Computed values

Q: What does PBEsol ΔSCF on r2SCAN geometries give for a Zr atom (bonded to 8 O at 2.10 to 2.53 Å; 3.2 Å from the defect's centre; 3.0 Å into the monoclinic ZrO2(010) from the electrode's outer plane) at H on O's site (2.0 Å into the monoclinic ZrO2(010) from the electrode's outer plane) in a stack of stack of ZrO2 (monoclinic, (010) orientation) between TiN(001) electrodes with its oxygen content raised by 5.5 atoms/nm² (remark: atoms' shifts narrowly missed their lab check; one small model of the interface; includes a wider rearrangement of the stack; atoms move off their sites; a final state screened by an electron from the metal, up to 1 eV under the poorly screened one; the oxide's binding energies are probably too high)?
A: The difference of the Zr 3d binding energy from that of gaseous ZrF4 (the solid's counted from the Fermi level, and the gas's from the vacuum level) is -8.79 eV.